Calculated properties

[r²SCAN+rVV10] hydroxylated anatase TiO2(001) surface (4.7 terminal OH/nm²), surface Ti atom (bonded to 5 O, and to N of the adsorbate; 1.6 Å below the adsorbate-free surface's top heavy atom) beside intact adsorbed HNMe2, coverage 0.78 per nm² (remark: the real surface's full reconstruction is left out; at best metastable, as a reacted form is lower): shortest bond length Ti-O = 1.82 Å, longest bond length Ti-O = 2.02 Å, bond length Ti-N (to the adsorbate) = 2.26 Å